Simulation summary

At the rMS-RPBEl level, ordered In₀.₅Al₁.₅S₀.₅Te₂.₅ in Cm (under 1.5 GPa pressure) (remark: doubtful) shows a me* of 0.28 m_0.
At the rev-vdW-DF2 level, OF₂ (oxygen difluoride) in Pnma (under 6 GPa pressure) shows a me* of 1.62 m_0.
At the rev-vdW-DF2 level, ordered Hf₀.₈Zr₀.₂S₂ in C2/m (shear strain of +1.5% between the [010] and [001] directions) (remark: doubtful) shows a me* of 0.56 m_0.
At the r²SCAN+D3(BJ) level, Ti2Sn3S6Se4 in P3m1 shows a me* of 0.99 m_0.
At the MGGAC level, Mg5HgS4Se2 in P3m1 shows a me* of 0.33 m_0.
At the r2SCAN meta-GGA level, InAl₇As₇Bi in Cm (remark: doubtful) shows a me* of 0.32 m_0.
According to rev-vdW-DF2, FeTeCl₇ in P1 (under 4 GPa pressure) (remark: doubtful) has a me* of 3.71 m_0.
According to HSE06+D3, Xe (xenon) in Im3̄m (shear strain of +2.4% between the [001] and [110] directions) has a me* of 0.46 m_0.
According to TASK, CHCl3 in P63 (at 3 GPa) has a me* of 1.83 m_0.
At the HLE16 level, CdMg7S6Se2 in P3m1 shows a me* of 0.51 m_0.
According to GGA-PBEsol, cubic double perovskite strontium aluminum niobate (biaxial ε∥ = +1.5%, (001) plane) has a me* of 0.88 m_0.
At the r2SCAN meta-GGA level, Ca₆Si₂NF in Fm3̄m shows a me* of 0.09 m_0.
At the DFT-LDA level, C₄H₈N₂O₂Se in P1̄ (under 4.5 GPa pressure) shows a me* of 3.08 m_0.
According to rVV10, C₁₄H₂₄Pb₂ in C2/m has a me* of 1.00 m_0.
According to mBEEF, TaYN₂O in Fmmm (lattice fixed to that of LaTaN₂O) (remark: doubtful) has a me* of 0.42 m_0.
According to r2SCAN meta-GGA, Ca₂K₃F₇ in I4/mmm has a me* of 0.58 m_0.